DD-PBE0 on HSE06 geometries gives C substituting for O adjacent to Ca substituting for Hf (C_{O}–Ca_{Hf}) in monoclinic hafnium dioxide (charge -1, spin 1/2, on the O site with 3 Hf at a mean 2.08 Å, about C1 symmetry, nucleus: O with 3 Hf at 2.05 to 2.09 Å, 2.76 Å from the atom with the most spin) (remark: the sign means little, as η is near 1) a quadrupole coupling eQVzz/h of ¹⁷O of -0.88 MHz. r²SCAN on HSE06 geometries gives F substituting for O adjacent to Zr substituting for Al (F_{O}–Zr_{Al}) in sapphire (aluminium oxide) (charge +1, spin 1/2, about C1 symmetry, nucleus: O with 3 Al at 1.83 to 1.99 Å and 1 Zr at 2.16 Å, 2.16 Å from the atom with the most spin) a quadrupole coupling eQVzz/h of ¹⁷O of 2.54 MHz and a net spin on the atom (in its Voronoi cell) of 0.054 electrons.